## amorphous SiO2 with a surface OH density of 4.1 nm⁻², reaction O-H* + O-Al(acac)2* → (O)2Al(acac)* + Hacac (later ligand exchange; following O-H* + Al(acac)3 → O-Al(acac)2* + Hacac; the grafted Al is bonded to one O of the surface), 1.45 nm² surface cell
HSE06-D3(BJ)//r2SCAN+rVV10 results
remark: one patch of a glass that a learned potential made
theoretical E_LUMO − E_HOMO of the thin slab before the step (surface states counted): 4.62 eV
top of the slab's occupied states referenced to vacuum before the step: -6.59 eV
position of the initial slab's lowest empty electronic state relative to E_vac: -1.97 eV
theoretical thin-slab E_g at the TS including surface states: 4.59 eV